With r²SCAN, for the best-conducting or the mean polarisation, we obtain for Sc2ZrN3 in C2/m a lowest plasmon energy for the electric field along the most conductive direction or averaged over directions of 2.03 eV. With r²SCAN, for the best-conducting or the mean polarisation, we obtain for Ba3Nb4O12 in Im-3m a lowest plasmon energy for the electric field along the most conductive direction or averaged over directions of 1.75 eV. With r²SCAN, for the best-conducting or the mean polarisation, we obtain for Zr3AlC4 in No. 221 (remark: above a zero of ε1 at 1.92 eV that is too damped to count) a lowest plasmon energy for the electric field along the most conductive direction or averaged over directions of 18.79 eV. With r²SCAN, for the best-conducting or the mean polarisation, we obtain for Fe4Ni in No. 166 a lowest plasmon energy for the electric field along the most conductive direction or averaged over directions of 7.03 eV.